Simulation summary

the reaction Ru(cymene)* → Ru(cyclo[C(C(CH3)2)CHCHC(CH3)CHCH])* + H* on Ru(10-11), cymene: p-cymene by RPBE//rev-vdW-DF2 => activation barrier from the adsorbed reactant 1.06 eV
Cl atom transfer from adsorbed WCl3 to the Si-terminated (112) surface of tetragonal WSi2, leaving WCl2* by rev-vdW-DF2 (remark: this method missed its lab check) => activation barrier from the adsorbed reactant 0.01 eV
Al–O bond scission of AlO* to Al* + O* over Mo(321) by rev-vdW-DF2 (remark: this method missed its lab check) => activation barrier from the adsorbed reactant 0.75 eV
H atom transfer from adsorbed CH3OH to the Si-terminated TaSi2(10-12) surface, leaving CH2OH* by r2SCAN+rVV10//rev-vdW-DF2 (remark: the same calculation in rev-vdW-DF2 missed its lab check) => activation barrier from the adsorbed reactant 1.38 eV, energy of the transition state relative to the gas-phase reactant 0.70 eV
the reaction SiCl2N(C(CH3)(NCH(CH3)2))(CH(CH3)2)* → SiClN(C(CH3)(NCH(CH3)2))(CH(CH3)2)* + Cl* on Co/Si-terminated CoSi(100) by rev-vdW-DF2 (remark: this method missed its lab check) => activation barrier from the adsorbed reactant 0.47 eV
the reaction cyclo[C(CH)CHCHCHCH]* → cyclo[CCHCHCHCH]* + CH* on Ni-terminated δ-Ni2Si(100) (axes b < a < c) by optB88-vdW//rev-vdW-DF2 (remark: the same calculation in rev-vdW-DF2 missed its lab check) => activation barrier from the adsorbed reactant 2.02 eV
the reaction SiHI2* → SiI2* + H* on Si-terminated tetragonal MoSi2(112) by rev-vdW-DF2 (remark: this method missed its lab check) => activation barrier from the adsorbed reactant 0.51 eV
reaction Rh(acac)(CO)2* → Rh(CH3C(O)CHC(CH2)O)(CO)2* + H* on Rh(111) precovered with 1.3 acac per nm², 1.57 nm² cell, acac: acetylacetonate by r2SCAN+rVV10//rev-vdW-DF2 (remark: the same calculation in rev-vdW-DF2 missed its lab check on clean surfaces' barriers; the slab's lower magnetic state isn't used) => activation barrier from the adsorbed reactant 0.44 eV, energy of the transition state relative to the gas-phase reactant -3.45 eV, energy of the transition state less that on the clean surface, both relative to the gas 0.17 eV
the reaction SiF2* → SiF* + F* on Si-terminated C54-TiSi2(111) by RPBE//rev-vdW-DF2 (remark: the surface itself rearranges) => activation barrier from the adsorbed reactant 1.09 eV, energy of the transition state relative to the gas-phase reactant -0.13 eV
the reaction HN(CH3)2* → CH3NHCH2* + H* on Ni(111) by rev-vdW-DF2 (remark: this method missed its lab check) => activation barrier from the adsorbed reactant 0.83 eV, energy of the transition state relative to the gas-phase reactant -0.36 eV
SiH2N(C(CH3)(NCH3))(CH3)* → SiHN(C(CH3)(NCH3))(CH3)* + H* on the Ru/Si-terminated (110) surface of CsCl-type RuSi by rev-vdW-DF2 (remark: this method missed its lab check) => activation barrier from the adsorbed reactant 0.44 eV
Hf(NH)I2* dissociation into HfI2* and NH* on the Hf/N-terminated HfN(100) surface by RPBE//rev-vdW-DF2 (remark: the program warned about an electronic state) => activation barrier from the adsorbed reactant 2.19 eV
the reaction Al(C2H5)3* → Al(C2H5)2* + C2H5* on Al/Sc-terminated Al3Sc(111) precovered with 10.3 Sc per nm², 1.16 nm² cell by RPBE//rev-vdW-DF2 (remark: the surface itself rearranges; the saddle has no imaginary mode on a rigid slab; the program warned about an electronic state) => activation barrier from the adsorbed reactant 0.41 eV
the reaction AlHI* → AlH* + I* on Al-terminated Al3Ta(110) by optB88-vdW//rev-vdW-DF2 (remark: the same calculation in rev-vdW-DF2 missed its lab check) => activation barrier from the adsorbed reactant 0.39 eV
step c-[CH(O)CH2CH2CHCHCH2CH2CH](ad) → cod(ad) + O(ad) on the (111) facet of Cu, cod: 1,5-cyclooctadiene by RPBE//rev-vdW-DF2 => activation barrier from the adsorbed reactant 1.11 eV
surface reaction Al(N(CH3)2)2Br(ads) → Al(N(CH3)2)2(ads) + Br(ads) on Al3Ti(110) with Al termination by rev-vdW-DF2 (remark: this method missed its lab check) => activation barrier from the adsorbed reactant 0.31 eV, energy of the transition state relative to the gas-phase reactant -2.55 eV